DFT results

4H-SiC, Fe_{C} defect, 4H, C k site, neutral charge state, off-site Fe (interstitial–vacancy-like); hybrid DFT (HSE06) (remark: from a small supercell, whose images affect the defect strongly); Fe–Si distance (4th nearest Si among the neighbors of Fe and of its original site) 2.72 Å; k_stretch(Fe–Si) for the 4th closest Si to Fe among those adjacent to it or to its initial site -3.1 eV/Å²